Relaxed structures from a DFT study of an adatom of Al on free-standing monolayer 1T-SnS2

They can include metastable forms and reference structures, such as a clean host or a free molecule. Learned potentials proposed many of the starting structures, and made any amorphous part.

A slab (AlS72Sn36, charge -2, net moment 1 μB), relaxed in r2SCAN+rVV10:
109
Lattice="21.931 0 0 -10.9655 18.9928 0 0 0 19" pbc="T T F"
S 2.058 1.186 7.806
S 19.874 1.172 7.768
S 10.952 16.623 7.78
S 5.522 1.036 8.112
S 9.135 1.048 8.135
S 12.786 1.042 8.122
S 16.401 1.052 8.081
S 0.019 4.226 8.106
S 7.329 4.232 8.113
S 10.954 4.23 8.124
S 14.605 4.237 8.094
S 3.661 4.264 8.102
S 18.249 4.272 8.078
S -1.828 7.393 8.12
S 1.829 7.384 8.128
S 5.478 7.39 8.129
S 9.14 7.376 8.126
S 12.783 7.385 8.119
S 16.451 7.39 8.113
S 10.971 10.536 8.106
S -3.645 10.564 8.13
S -0.004 10.572 8.137
S 3.659 10.56 8.134
S 7.298 10.556 8.126
S 14.621 10.561 8.124
S -5.481 13.72 8.139
S -1.817 13.709 8.146
S 1.819 13.714 8.143
S 5.483 13.71 8.129
S 9.113 13.678 8.094
S 12.823 13.672 8.1
S -7.296 16.896 8.127
S -3.661 16.885 8.146
S 0.004 16.882 8.14
S 3.647 16.886 8.127
S 7.325 16.889 8.104
Sn 10.96 18.989 8.413
Sn 18.249 0.016 9.532
Sn 16.43 3.179 9.539
Sn 20.078 3.189 9.538
Sn 9.138 15.799 9.541
Sn 3.679 0.007 9.571
Sn 7.32 -0.001 9.607
Sn 10.965 0.001 9.607
Sn 14.61 0.003 9.584
Sn 1.844 3.185 9.558
Sn 5.495 3.174 9.564
Sn 9.138 3.166 9.6
Sn 12.788 3.168 9.588
Sn -3.663 6.344 9.576
Sn -0.003 6.343 9.601
Sn 3.658 6.341 9.594
Sn 7.31 6.333 9.599
Sn 10.964 6.331 9.595
Sn 14.616 6.335 9.583
Sn -5.484 9.498 9.595
Sn -1.828 9.5 9.599
Sn 1.826 9.5 9.604
Sn 5.482 9.497 9.603
Sn 9.137 9.492 9.595
Sn 12.794 9.493 9.592
Sn 10.967 12.641 9.557
Sn -7.304 12.651 9.597
Sn -3.654 12.662 9.61
Sn 0 12.664 9.614
Sn 3.655 12.664 9.606
Sn 7.306 12.653 9.591
Sn -5.475 15.821 9.624
Sn -1.827 15.826 9.617
Sn 1.828 15.828 9.608
Sn 5.478 15.826 9.606
Sn 12.799 15.797 9.561
Al 0.005 0.008 10.95
S 3.635 2.105 11.027
S 14.634 2.112 11.042
S 18.263 2.101 11.001
S -1.853 5.289 11.043
S 16.45 5.272 11.038
S 7.334 14.757 11.048
S 10.944 14.769 11.019
S 5.481 17.971 11.043
S 7.308 2.11 11.064
S 10.961 2.113 11.072
S 1.839 5.278 11.053
S 5.476 5.278 11.059
S 9.144 5.281 11.066
S 12.786 5.288 11.058
S -3.655 8.426 11.062
S -0.01 8.439 11.077
S 3.661 8.429 11.073
S 7.306 8.436 11.073
S 10.971 8.428 11.063
S 14.61 8.434 11.064
S -5.495 11.612 11.073
S -1.824 11.607 11.079
S 1.825 11.616 11.08
S 5.493 11.612 11.072
S 9.142 11.617 11.053
S 12.788 11.609 11.054
S -7.312 14.746 11.066
S -3.66 14.765 11.093
S 0.009 14.765 11.085
S 3.652 14.771 11.082
S 1.84 17.948 11.071
S -5.476 17.953 11.071
S -1.833 17.952 11.084
S 0.006 2.231 11.217
S -9.035 17.894 11.232
S 9.036 17.883 11.193

A slab (AlS72Sn36, net moment 1 μB), relaxed in r2SCAN+rVV10:
109
Lattice="21.931 0 0 -10.9655 18.9928 0 0 0 19" pbc="T T F"
Sn 0.047 0.028 7.208
S 5.456 1.036 8.832
S 9.128 1.048 8.801
S 16.477 1.02 8.836
S 12.808 1.052 8.807
S -0.007 4.222 8.84
S 3.624 4.208 8.834
S 7.297 4.213 8.793
S 10.974 4.22 8.791
S 14.633 4.209 8.797
S 18.327 4.2 8.83
S -1.824 7.382 8.822
S 1.829 7.387 8.823
S 5.471 7.382 8.802
S 9.141 7.394 8.791
S 12.797 7.388 8.791
S 16.464 7.382 8.804
S -3.657 10.551 8.809
S 0.004 10.553 8.815
S 3.648 10.551 8.812
S 7.314 10.567 8.806
S 10.961 10.569 8.795
S 14.625 10.567 8.802
S -5.485 13.722 8.819
S -1.825 13.72 8.814
S 1.823 13.715 8.817
S 5.482 13.724 8.83
S 9.121 13.76 8.833
S 12.8 13.772 8.827
S -7.313 16.878 8.836
S -3.653 16.884 8.82
S -0.004 16.878 8.811
S 3.661 16.88 8.83
S 7.284 16.868 8.846
S 1.726 0.998 8.902
S 20.22 0.986 8.893
S 10.963 17.019 8.891
Sn 7.318 0.002 10.282
Sn 10.968 0.002 10.273
Sn -1.786 3.199 10.342
Sn 5.481 3.165 10.265
Sn 9.14 3.168 10.26
Sn 12.799 3.166 10.264
Sn 16.461 3.155 10.268
Sn -3.651 6.332 10.283
Sn 3.661 6.337 10.284
Sn 7.313 6.332 10.26
Sn 10.969 6.333 10.252
Sn 14.626 6.328 10.261
Sn 0.004 6.361 10.305
Sn -5.482 9.498 10.271
Sn -1.828 9.503 10.283
Sn 1.832 9.504 10.284
Sn 5.486 9.498 10.274
Sn 9.141 9.503 10.262
Sn 12.793 9.503 10.26
Sn -7.308 12.666 10.28
Sn -3.65 12.659 10.281
Sn 0.001 12.663 10.28
Sn 3.65 12.657 10.288
Sn 7.307 12.662 10.289
Sn 10.962 12.679 10.265
Sn -9.088 15.847 10.338
Sn -5.455 15.816 10.301
Sn -1.82 15.828 10.282
Sn 1.821 15.827 10.288
Sn 5.455 15.812 10.315
Sn 3.653 18.991 10.291
Sn 1.796 3.209 10.356
Sn 9.081 15.845 10.358
Sn -7.289 18.944 10.354
Sn 7.297 18.935 10.358
Al 10.959 18.99 10.497
S -0.007 2.04 11.743
S 3.641 2.102 11.736
S 7.302 2.113 11.734
S 10.972 2.12 11.731
S 14.626 2.111 11.741
S 18.324 2.104 11.736
S 5.482 5.268 11.735
S 9.146 5.281 11.722
S 12.794 5.276 11.723
S 16.46 5.27 11.736
S -3.659 8.442 11.744
S 3.658 8.442 11.746
S 7.322 8.443 11.731
S 10.966 8.443 11.722
S 14.625 8.445 11.728
S -5.486 11.605 11.742
S -1.824 11.61 11.749
S 9.142 11.612 11.738
S 12.794 11.622 11.733
S 10.984 14.817 11.733
S -1.827 17.94 11.745
S -9.202 17.966 11.74
S -1.821 5.296 11.779
S 1.834 5.309 11.786
S 0.007 8.463 11.761
S 1.822 11.605 11.752
S 5.489 11.604 11.751
S -7.291 14.769 11.775
S -3.635 14.769 11.758
S -0.005 14.77 11.752
S 3.641 14.765 11.768
S 7.278 14.758 11.792
S -5.452 17.927 11.783
S 1.827 17.945 11.751
S 5.455 17.917 11.792
S 9.211 17.98 11.762

A slab (AlS72Sn36, net moment 1 μB), relaxed in HSE06:
109
Lattice="21.9573 0 0 -10.9787 19.0156 0 0 0 19" pbc="T T F"
Sn 0.068 0.032 7.209
S 9.136 1.048 8.841
S 12.815 1.05 8.831
S 16.49 1.017 8.843
S 7.303 4.217 8.834
S 10.981 4.222 8.821
S 14.647 4.213 8.813
S 18.35 4.207 8.843
S -1.824 7.393 8.849
S 5.476 7.388 8.84
S 9.147 7.398 8.82
S 12.81 7.395 8.812
S 16.482 7.392 8.823
S -3.66 10.565 8.839
S 3.649 10.56 8.844
S 7.317 10.574 8.83
S 10.972 10.579 8.813
S 14.643 10.579 8.823
S -5.488 13.74 8.85
S 1.82 13.728 8.849
S 5.481 13.734 8.848
S 9.127 13.77 8.845
S 12.817 13.788 8.844
S -0.01 16.897 8.845
S 3.656 16.895 8.848
S 1.726 0.997 8.924
S 5.463 1.037 8.874
S 20.252 0.986 8.891
S -0.004 4.235 8.864
S 3.631 4.215 8.874
S 1.832 7.396 8.86
S 0.003 10.565 8.851
S -1.829 13.736 8.852
S -7.316 16.898 8.865
S -3.658 16.905 8.86
S 7.28 16.881 8.851
S 10.979 17.045 8.895
Sn 7.325 0.002 10.309
Sn 10.98 0.001 10.291
Sn -1.787 3.2 10.339
Sn 5.485 3.167 10.292
Sn 9.15 3.171 10.282
Sn 12.815 3.167 10.27
Sn 16.483 3.154 10.26
Sn -3.656 6.337 10.286
Sn 3.664 6.344 10.308
Sn 7.321 6.339 10.282
Sn 10.982 6.34 10.262
Sn 14.643 6.333 10.263
Sn 0.002 6.368 10.321
Sn -5.49 9.508 10.278
Sn -1.832 9.513 10.299
Sn 1.833 9.513 10.305
Sn 5.491 9.508 10.29
Sn 9.15 9.514 10.27
Sn 12.807 9.514 10.262
Sn -7.319 12.681 10.287
Sn -3.657 12.673 10.299
Sn -0.001 12.677 10.301
Sn 3.653 12.67 10.3
Sn 7.314 12.677 10.289
Sn 10.972 12.697 10.261
Sn -5.464 15.834 10.322
Sn -1.824 15.846 10.306
Sn 1.821 15.844 10.3
Sn 5.458 15.828 10.312
Sn -9.102 15.867 10.341
Sn 3.657 19.011 10.289
Sn 7.308 18.953 10.346
Sn 1.794 3.213 10.375
Sn 9.088 15.866 10.35
Sn -7.3 18.964 10.375
Al 10.97 19.012 10.484
S -0.016 2.041 11.734
S 3.643 2.102 11.742
S 7.312 2.116 11.745
S 10.989 2.122 11.731
S 14.648 2.112 11.724
S 18.346 2.102 11.711
S 5.489 5.275 11.745
S 9.16 5.289 11.725
S 12.813 5.282 11.713
S 16.479 5.271 11.717
S -3.667 8.447 11.737
S 7.333 8.455 11.73
S 10.98 8.455 11.713
S 14.639 8.451 11.715
S -5.496 11.616 11.737
S 5.496 11.619 11.745
S 9.153 11.629 11.724
S 12.803 11.636 11.718
S 10.996 14.835 11.714
S -9.218 17.983 11.732
S 1.832 17.966 11.745
S 9.22 18.004 11.743
S -1.828 5.298 11.768
S 1.833 5.315 11.791
S 0.003 8.47 11.764
S 3.663 8.453 11.752
S -1.83 11.621 11.753
S 1.826 11.619 11.756
S -7.306 14.784 11.769
S -3.642 14.783 11.764
S -0.004 14.787 11.756
S 3.647 14.782 11.76
S 7.285 14.775 11.773
S -5.462 17.947 11.791
S 5.462 17.938 11.771
S -1.827 17.962 11.753

A slab (AlS72Sn36, charge +2, net moment 1 μB), relaxed in HSE06:
109
Lattice="21.9573 0 0 -10.9787 19.0156 0 0 0 19" pbc="T T F"
S 2.032 1.174 7.842
S 19.911 1.173 7.87
S 10.972 16.659 7.87
S 5.516 1.057 8.094
S 9.161 1.053 8.135
S 16.446 1.054 8.136
S 3.673 4.249 8.094
S 7.341 4.238 8.101
S 10.983 4.226 8.13
S 14.621 4.234 8.122
S 18.28 4.244 8.119
S 5.492 7.406 8.134
S 9.151 7.398 8.129
S 12.809 7.395 8.132
S 16.465 7.4 8.142
S 10.977 10.545 8.12
S 7.315 10.566 8.15
S 14.641 10.559 8.14
S 9.136 13.716 8.133
S 12.815 13.709 8.116
S 12.808 1.053 8.152
S -0.006 4.182 8.158
S -1.822 7.39 8.158
S 1.819 7.393 8.154
S -3.657 10.565 8.159
S 0.002 10.567 8.171
S 3.659 10.571 8.167
S -5.489 13.743 8.157
S -1.826 13.734 8.171
S 1.835 13.737 8.183
S 5.493 13.751 8.186
S -7.359 16.921 8.157
S -3.666 16.895 8.154
S 0.006 16.899 8.168
S 3.676 16.897 8.187
S 7.359 16.926 8.2
Sn 21.953 -0.001 8.331
Sn 3.739 0.008 9.542
Sn 1.876 3.233 9.541
Sn 5.531 3.194 9.525
Sn 7.353 0 9.584
Sn 10.979 0 9.608
Sn 14.605 0.001 9.618
Sn 18.221 0.009 9.593
Sn 9.16 3.175 9.578
Sn 12.796 3.175 9.593
Sn 16.425 3.194 9.559
Sn 20.081 3.234 9.564
Sn 7.329 6.346 9.577
Sn 10.978 6.338 9.584
Sn 14.627 6.346 9.589
Sn -3.676 6.368 9.597
Sn 0 6.381 9.624
Sn 3.676 6.368 9.583
Sn -5.489 9.508 9.602
Sn -1.829 9.52 9.616
Sn 1.831 9.52 9.618
Sn 5.49 9.508 9.606
Sn 9.147 9.495 9.59
Sn 12.81 9.495 9.588
Sn -7.302 12.648 9.595
Sn 7.303 12.648 9.616
Sn 10.979 12.628 9.556
Sn -3.649 12.671 9.616
Sn 0.001 12.677 9.631
Sn 3.651 12.672 9.635
Sn -5.452 15.825 9.623
Sn -1.819 15.841 9.618
Sn 1.821 15.841 9.635
Sn 9.118 15.775 9.591
Sn 12.841 15.774 9.562
Sn 5.455 15.827 9.664
S 3.62 2.09 10.956
S 7.298 2.118 11.015
S 10.973 2.117 11.047
S 14.652 2.123 11.044
S 18.339 2.098 10.994
S -1.832 5.276 11.046
S 1.836 5.27 11.033
S 5.483 5.262 11.014
S 9.143 5.279 11.031
S 12.809 5.283 11.04
S 16.473 5.27 11.035
S 7.32 8.445 11.045
S 10.979 8.452 11.039
S 14.637 8.452 11.047
S 9.164 11.628 11.042
S 12.8 11.632 11.033
S -7.326 14.791 11.044
S 10.987 14.834 10.992
S -5.496 17.97 11.033
Al 0.014 0.006 11.073
S 0.008 2.218 11.13
S 3.66 8.444 11.058
S -3.66 8.451 11.06
S 0 8.456 11.077
S -5.49 11.621 11.06
S -1.832 11.619 11.076
S 1.829 11.616 11.083
S 5.491 11.615 11.075
S -3.655 14.788 11.077
S -0.004 14.791 11.084
S 3.651 14.784 11.103
S 7.332 14.786 11.076
S -9.052 17.913 11.131
S -1.836 17.963 11.059
S 1.825 17.963 11.076
S 5.492 17.971 11.077
S 9.076 17.917 11.158

A slab (AlS72Sn36, charge +1), relaxed in HSE06:
109
Lattice="21.9573 0 0 -10.9787 19.0156 0 0 0 19" pbc="T T F"
S 2.07 1.196 7.822
S 19.883 1.196 7.833
S 10.976 16.623 7.829
S 5.519 1.056 8.106
S 9.16 1.056 8.138
S 12.804 1.055 8.147
S 16.441 1.053 8.123
S -0.002 4.199 8.143
S 7.339 4.237 8.114
S 10.981 4.226 8.136
S 14.621 4.234 8.121
S 18.285 4.249 8.116
S 3.673 4.252 8.107
S -1.82 7.395 8.147
S 1.821 7.397 8.148
S 5.493 7.405 8.14
S 9.15 7.396 8.135
S 12.808 7.394 8.134
S 16.465 7.401 8.137
S 10.977 10.545 8.118
S -3.656 10.565 8.148
S 7.314 10.561 8.145
S 14.643 10.558 8.134
S -5.483 13.741 8.142
S 9.132 13.711 8.119
S 12.822 13.71 8.109
S -7.343 16.917 8.138
S -3.661 16.895 8.144
S 0.002 10.568 8.161
S 3.659 10.568 8.159
S -1.825 13.733 8.159
S 1.832 13.734 8.169
S 5.485 13.744 8.162
S 0.004 16.901 8.158
S 3.666 16.894 8.163
S 7.341 16.916 8.157
Sn -0.001 0.001 8.41
Sn 3.694 0.011 9.54
Sn 1.856 3.193 9.541
Sn 5.518 3.186 9.538
Sn 20.103 3.192 9.55
Sn 10.979 12.645 9.546
Sn 12.816 15.813 9.542
Sn 7.338 0.001 9.582
Sn 10.979 0.001 9.602
Sn 14.621 0.001 9.599
Sn 18.266 0.011 9.559
Sn 9.156 3.172 9.586
Sn 12.802 3.172 9.592
Sn 16.441 3.186 9.551
Sn 7.326 6.344 9.586
Sn 10.979 6.339 9.588
Sn 14.633 6.344 9.587
Sn -3.668 6.354 9.586
Sn 0.001 6.362 9.61
Sn 3.67 6.354 9.585
Sn -5.489 9.508 9.593
Sn -1.829 9.514 9.604
Sn 1.83 9.514 9.609
Sn 5.49 9.508 9.603
Sn 9.148 9.501 9.59
Sn 12.81 9.501 9.584
Sn -7.31 12.662 9.581
Sn -3.654 12.675 9.601
Sn 0.001 12.677 9.618
Sn 3.655 12.675 9.618
Sn 7.311 12.662 9.597
Sn -5.469 15.835 9.604
Sn -1.824 15.844 9.606
Sn 1.826 15.844 9.617
Sn 5.47 15.835 9.628
Sn 9.142 15.813 9.554
Al 0.004 0.001 10.941
S 3.636 2.099 10.97
S 7.305 2.12 11.022
S 10.977 2.116 11.047
S 14.651 2.123 11.035
S 18.324 2.101 10.984
S -1.834 5.269 11.027
S 1.836 5.266 11.024
S 5.49 5.266 11.024
S 9.148 5.281 11.037
S 12.81 5.284 11.039
S 16.469 5.27 11.029
S -3.66 8.449 11.047
S 7.322 8.449 11.046
S 10.981 8.453 11.037
S 14.638 8.452 11.041
S -5.493 11.623 11.044
S 9.165 11.627 11.032
S 12.799 11.628 11.024
S -7.333 14.793 11.02
S 7.338 14.792 11.039
S 10.983 14.819 10.978
S -5.499 17.971 11.02
S -1.835 17.962 11.049
S 5.501 17.973 11.041
S 3.66 8.446 11.052
S -0.001 8.453 11.063
S -1.834 11.619 11.061
S 1.83 11.618 11.068
S 5.494 11.62 11.059
S -3.66 14.789 11.059
S -0.003 14.792 11.067
S 3.657 14.789 11.077
S 1.831 17.963 11.06
S 0.003 2.248 11.17
S -9.03 17.892 11.166
S 9.038 17.894 11.178

A slab (AlS72Sn36, charge -1), relaxed in HSE06:
109
Lattice="21.9573 0 0 -10.9787 19.0156 0 0 0 19" pbc="T T F"
S 10.566 16.713 7.434
S 2.083 1.161 7.898
S 19.923 1.18 7.924
S 9.085 13.645 8.012
S 0.002 4.209 8.14
S 7.352 4.236 8.148
S 18.282 4.245 8.141
S 3.67 4.252 8.112
S -1.827 7.397 8.147
S 1.813 7.398 8.134
S 5.483 7.391 8.12
S 9.151 7.382 8.127
S 12.814 7.391 8.146
S 7.28 10.539 8.097
S 10.975 10.532 8.101
S 3.635 10.561 8.137
S 14.652 10.558 8.144
S 12.818 13.646 8.087
S 5.438 13.73 8.127
S 7.232 16.931 8.143
S 5.525 1.066 8.224
S 9.169 1.058 8.21
S 12.811 1.054 8.204
S 16.446 1.055 8.174
S 10.987 4.22 8.174
S 14.63 4.23 8.16
S 16.469 7.396 8.152
S -3.65 10.571 8.155
S -0.009 10.571 8.16
S -1.821 13.741 8.188
S 1.81 13.743 8.179
S -5.468 13.756 8.158
S -3.609 16.909 8.224
S 0.014 16.911 8.214
S 3.634 16.905 8.196
S -7.097 17.073 8.155
Sn 11.006 18.857 8.409
Sn 9.157 15.794 9.389
Sn 1.856 3.155 9.539
Sn 7.306 12.665 9.537
Sn 10.972 12.677 9.511
Sn 5.519 3.185 9.586
Sn 9.159 3.176 9.639
Sn 12.812 3.176 9.635
Sn 16.457 3.176 9.595
Sn 20.119 3.166 9.562
Sn -3.665 6.349 9.597
Sn 0 6.344 9.597
Sn 3.661 6.338 9.57
Sn 7.323 6.346 9.583
Sn 10.983 6.349 9.601
Sn 14.637 6.351 9.606
Sn -5.497 9.523 9.599
Sn -1.838 9.516 9.604
Sn 1.822 9.507 9.593
Sn 5.483 9.503 9.568
Sn 9.14 9.506 9.553
Sn 12.806 9.526 9.585
Sn -3.676 12.693 9.615
Sn -0.012 12.679 9.628
Sn 3.65 12.673 9.596
Sn 14.617 12.709 9.581
Sn 5.468 15.834 9.625
Sn -9.183 15.902 9.576
Sn 7.323 19.007 9.605
Sn 7.333 0.008 9.675
Sn 10.986 0.005 9.668
Sn 14.64 0 9.653
Sn 1.824 15.848 9.654
Sn -5.492 15.866 9.653
Sn -1.826 15.855 9.666
Sn -7.293 19.002 9.733
S 18.318 2.108 11.023
S 3.669 2.19 11.032
S -1.834 5.274 11.029
S 1.831 5.27 11.013
S 5.498 5.301 11.031
S 3.657 8.443 11.028
S 7.311 8.447 11.02
S 10.975 8.453 11.029
S 14.631 8.451 11.05
S -5.503 11.617 11.043
S 5.487 11.611 11.02
S 9.133 11.591 10.975
S 12.782 11.619 11.022
S 10.735 14.689 10.983
S 7.329 14.787 10.96
Al -10.887 18.99 10.957
S 10.996 2.134 11.1
S 14.654 2.133 11.082
S -0.012 2.246 11.136
S 7.342 2.153 11.096
S 9.154 5.305 11.056
S 12.814 5.296 11.063
S 16.471 5.279 11.052
S -3.662 8.448 11.05
S -0.004 8.448 11.051
S -1.838 11.614 11.067
S 1.829 11.611 11.058
S -7.278 14.757 11.061
S -3.653 14.783 11.094
S 0.005 14.783 11.102
S 3.648 14.774 11.081
S 9.081 17.871 11.137
S -1.8 17.979 11.127
S 1.845 17.965 11.113
S 5.503 17.977 11.082
S -5.423 17.976 11.154
S -8.911 18.223 11.566

A slab (AlS72Sn36, net moment 1 μB), relaxed in HSE06:
109
Lattice="21.9573 0 0 -10.9787 19.0156 0 0 0 19" pbc="T T F"
S 10.872 16.659 7.712
S 2.065 1.194 7.846
S 19.889 1.202 7.847
S 5.507 1.05 8.148
S 12.8 1.054 8.148
S 16.44 1.058 8.122
S 0 4.213 8.133
S 7.334 4.233 8.122
S 10.974 4.224 8.137
S 14.62 4.236 8.118
S 3.667 4.255 8.106
S 18.281 4.256 8.109
S -1.822 7.4 8.131
S 1.821 7.4 8.13
S 5.49 7.4 8.124
S 9.147 7.389 8.125
S 12.807 7.394 8.129
S 16.466 7.399 8.128
S 10.98 10.543 8.113
S -3.651 10.568 8.138
S 0 10.572 8.143
S 3.656 10.569 8.135
S 7.306 10.557 8.119
S 14.646 10.556 8.134
S -5.478 13.74 8.145
S 5.478 13.739 8.132
S 9.126 13.692 8.083
S 12.83 13.661 8.102
S 7.319 16.929 8.137
S -7.257 16.964 8.139
S 9.152 1.054 8.154
S -1.822 13.734 8.153
S 1.827 13.74 8.151
S -3.655 16.899 8.167
S 0.005 16.905 8.16
S 3.658 16.902 8.152
Sn 10.975 18.981 8.408
Sn 1.85 3.185 9.538
Sn 16.443 3.186 9.549
Sn 20.103 3.192 9.543
Sn 10.983 12.658 9.542
Sn 9.163 15.816 9.499
Sn 7.326 -0.001 9.612
Sn 10.976 0.001 9.609
Sn 14.626 0.003 9.597
Sn 18.277 0.011 9.561
Sn 5.508 3.179 9.556
Sn 9.15 3.171 9.595
Sn 12.8 3.173 9.589
Sn 7.321 6.342 9.577
Sn 10.977 6.341 9.582
Sn 14.631 6.346 9.58
Sn -3.669 6.356 9.575
Sn -0.001 6.36 9.591
Sn 3.665 6.351 9.571
Sn -5.491 9.511 9.586
Sn -1.831 9.517 9.587
Sn 1.83 9.516 9.586
Sn 5.491 9.51 9.577
Sn 9.148 9.504 9.572
Sn 12.809 9.507 9.582
Sn -7.314 12.668 9.586
Sn -3.66 12.68 9.595
Sn -0.001 12.681 9.601
Sn 3.66 12.679 9.589
Sn 7.318 12.669 9.566
Sn -5.483 15.84 9.621
Sn -1.828 15.846 9.613
Sn 1.828 15.847 9.607
Sn 5.481 15.841 9.605
Sn 12.819 15.813 9.564
Sn -7.304 19.01 9.607
Al 0.019 0.018 10.941
S 3.634 2.126 10.994
S 7.316 2.128 11.045
S 14.647 2.127 11.032
S 18.309 2.112 10.983
S -1.84 5.281 11.016
S 1.832 5.277 11.013
S 5.489 5.28 11.02
S 9.147 5.288 11.034
S 12.808 5.286 11.033
S 16.466 5.275 11.022
S -3.658 8.447 11.035
S 7.315 8.448 11.028
S 10.978 8.445 11.03
S 14.635 8.444 11.037
S -0.001 8.456 11.043
S 3.661 8.451 11.03
S -5.488 11.612 11.041
S -1.829 11.618 11.048
S 1.834 11.622 11.044
S 5.494 11.623 11.03
S 9.154 11.617 11.01
S 12.797 11.614 11.028
S 7.342 14.796 11
S 10.895 14.767 10.995
S 5.496 17.982 11.036
S 10.98 2.12 11.05
S -7.287 14.752 11.051
S -3.653 14.783 11.062
S 0.007 14.789 11.059
S 3.658 14.788 11.055
S -5.477 17.97 11.066
S -1.823 17.968 11.065
S 1.836 17.964 11.057
S -0.012 2.268 11.16
S 9.042 17.904 11.159
S -9.015 17.992 11.288

A slab (AlS72Sn36, charge +2, net moment 1 μB), relaxed in rev-vdW-DF2:
109
Lattice="22.0974 0 0 -11.0487 19.1369 0 0 0 19" pbc="T T F"
S 2.067 1.193 7.824
S 20.029 1.192 7.827
S 11.048 16.751 7.829
S 5.555 1.065 8.076
S 9.215 1.061 8.108
S 12.884 1.061 8.11
S 16.544 1.065 8.08
S -0.001 4.212 8.131
S 3.701 4.276 8.074
S 7.387 4.264 8.079
S 11.049 4.253 8.096
S 14.712 4.264 8.08
S 18.397 4.276 8.076
S -1.831 7.436 8.127
S 1.831 7.437 8.126
S 5.527 7.45 8.105
S 9.209 7.442 8.094
S 12.89 7.442 8.095
S 16.571 7.449 8.106
S -3.681 10.634 8.128
S 0 10.632 8.137
S 3.681 10.634 8.128
S 7.361 10.628 8.107
S 11.049 10.609 8.08
S 14.737 10.627 8.106
S -5.524 13.833 8.13
S -1.842 13.822 8.139
S 1.842 13.822 8.14
S 5.525 13.834 8.132
S 9.195 13.795 8.079
S 12.902 13.795 8.078
S -7.401 17.03 8.133
S -3.692 17.005 8.131
S 0.001 17.008 8.132
S 3.693 17.005 8.133
S 7.4 17.03 8.137
Sn 0 0.001 8.347
Sn 5.569 3.215 9.545
Sn 16.528 3.215 9.548
Sn 11.049 12.707 9.548
Sn 3.765 0.013 9.557
Sn 7.4 0 9.599
Sn 11.049 0 9.608
Sn 14.698 0 9.601
Sn 18.334 0.012 9.562
Sn 9.22 3.195 9.586
Sn 12.878 3.195 9.587
Sn 1.894 3.253 9.555
Sn 20.204 3.253 9.558
Sn -3.7 6.409 9.596
Sn 0 6.419 9.63
Sn 3.7 6.408 9.594
Sn 7.377 6.387 9.584
Sn 11.049 6.379 9.584
Sn 14.721 6.387 9.585
Sn -5.524 9.569 9.604
Sn -1.842 9.58 9.62
Sn 1.842 9.58 9.619
Sn 5.525 9.568 9.604
Sn 9.206 9.555 9.585
Sn 12.892 9.555 9.585
Sn -7.349 12.729 9.598
Sn 7.349 12.728 9.599
Sn -3.673 12.752 9.622
Sn 0 12.758 9.629
Sn 3.673 12.752 9.623
Sn -5.489 15.928 9.634
Sn -1.831 15.942 9.623
Sn 1.831 15.942 9.625
Sn 5.489 15.927 9.637
Sn 9.178 15.87 9.562
Sn 12.919 15.871 9.56
S 3.65 2.108 11.011
S 18.448 2.109 11.015
S 11.049 14.921 11.016
Al -0.001 0.001 11.098
S 7.35 2.133 11.065
S 11.048 2.13 11.083
S 14.747 2.133 11.068
S -1.847 5.303 11.081
S 1.848 5.302 11.08
S 5.521 5.3 11.063
S 9.205 5.315 11.071
S 12.892 5.316 11.072
S 16.576 5.3 11.065
S -3.684 8.503 11.097
S 0 8.51 11.115
S 3.684 8.502 11.096
S 7.368 8.504 11.08
S 11.049 8.508 11.071
S 14.73 8.504 11.081
S -5.527 11.694 11.098
S -1.843 11.693 11.114
S 1.843 11.693 11.114
S 5.527 11.693 11.099
S 9.22 11.704 11.066
S 12.878 11.705 11.065
S -7.38 14.886 11.084
S -3.679 14.881 11.119
S 0 14.885 11.116
S 3.678 14.881 11.121
S 7.38 14.885 11.087
S -5.533 18.086 11.084
S -1.843 18.076 11.101
S 1.843 18.076 11.102
S 5.533 18.085 11.087
S 0 2.226 11.17
S -9.122 18.026 11.171
S 9.121 18.025 11.176
